Crystal & Space group & Method & Remark & Maximum spin magnetic moment on a single atom [Bohr magnetons] \\
\hline
monoclinic GdNbO$_4$ & C2/c & PBE0 & - & 6.939 \\
tetragonal Pd$_6$RhV & P4/mmm & r2SCAN & doubtful: the cells may be in different spin or electronic states, so their differences needn't come from the stated change & 1.807 \\